{"compound": "monoclinic HfO2", "space_group": "P21/c, #14", "system": "Ta–Lu defect pair (Ta_Hf–Lu_Hf), charge +1, spin 1/2, about C1 symmetry, nucleus: Hf with 7 O at 2.06 to 2.18 Å, 2.16 Å from the atom with the most spin", "method": "HSE06", "net spin on the atom (in its Voronoi cell) [electrons]": -0.013, "net p spin on the atom (in its PAW sphere) [electrons]": -0.001, "net d spin on the atom (in its PAW sphere) [electrons]": -0.013}
{"compound": "3C-SiC", "space_group": "F-43m", "system": "Co on Si's site, 3C polytype, charge -2, spin 3/2, about Td symmetry, nucleus: Co with 4 C at 2.02 Å, part of the defect and with the most spin", "method": "HSE06", "net spin on the atom (in its Voronoi cell) [electrons]": 2.465, "net s spin on the atom (in its PAW sphere) [electrons]": 0.014, "net p spin on the atom (in its PAW sphere) [electrons]": 0.108, "net d spin on the atom (in its PAW sphere) [electrons]": 2.244}